Computed values

crystal	space group	case	theory	remark	result
rhombohedral Pb2ZrTiO6	No. 160	Rh_Pb, at the 3a Wyckoff position with 9 O nearest neighbours, average distance 2.77 Å	HSE06 hybrid DFT	a further charge may be stable	maximum stable charge state 4 e; lowest value of q among the stable charge states -1 e
cubic MgZn7Se8	No. 216	Cu_Zn, ordered alloy, Wyckoff position 4b, coordinated by 4 Se at an average distance of 2.47 Å	DD-RSH-CAM	a further charge may be stable; this method missed its lab check	maximum stable charge state 0.00 e; lowest value of q among the stable charge states -1 e
Ge4Se3S	P-1	interstitial W, an ordered alloy	HSE06 hybrid DFT	a lower state may be missing; a charge may not be stable; a further charge may be stable; this method missed its lab check	maximum stable charge state 4 e; lowest value of q among the stable charge states -3 e
MgAl2O4 spinel	-	Ru_Mg	r2SCAN with HSE06 band edges	a charge may not be stable; the carriers may be the host's own	maximum stable charge state 4 e
Ga7AlAs8	F-43m	Co on Ga's site, an ordered alloy, on the 4a site with 4 As neighbours at a mean 2.46 Å	r2SCAN with HSE06 band edges	a further charge may be stable; this method missed its lab check	maximum stable charge state 0.00 e; lowest value of q among the stable charge states -1 e
cubic CaF2	No. 225	Cr_i	HSE06 hybrid DFT	a lower state may be missing; a further charge may be stable; this method missed its lab check	maximum stable charge state 3 e
tetragonal Al2SbAs	No. 115	P_i, ordered alloy	HSE06 hybrid DFT	a lower state may be missing; this method missed its lab check	maximum stable charge state 1 e; lowest value of q among the stable charge states -1 e
Se-substitutional Sb in freestanding ML 1T-ZrSe2	-	-	dielectric-dependent range-separated hybrid r2SCAN	a further charge may be stable	highest stable charge state 2 e; smallest stable q (signed) -1 e
zinc-blende ZnS	F-43m	interstitial Au	HSE06 hybrid DFT	a lower state may be missing; this method missed its lab check	maximum stable charge state 1 e; lowest value of q among the stable charge states -1 e
cubic Ga3AlP4	No. 215	Zn_Al, ordered alloy	r2SCAN with HSE06 band edges	this method missed its lab check	maximum stable charge state 0.00 e; lowest value of q among the stable charge states -1 e
orthorhombic MgZnO2	No. 26	Sc_Zn, ordered alloy	DD-RSH-CAM	a further charge may be stable; this method missed its lab check	maximum stable charge state 1 e; lowest value of q among the stable charge states 0.00 e
4H-SiC	No. 186	B_Si, site 2b, first coordination shell 4 × C, average site–C distance 1.89 Å	DD-RSH-CAM	a further charge may be stable; this method missed its lab check	maximum stable charge state 0.00 e; lowest value of q among the stable charge states -1 e